First-principles data

With r²SCAN+rVV10, we obtain for a Cl atom (bonded to Ge; 2.1 Å above the adsorbate-free surface's top heavy atom; one of 2 alike) of intact adsorbed GeCl4 on 0.25 ML O(fcc)/Ir(111)-(2×2) (θ = 0.98 nm⁻²) (remark: at best metastable, as a reacted form is lower) a Cl–Ge bond length of 2.17 Å.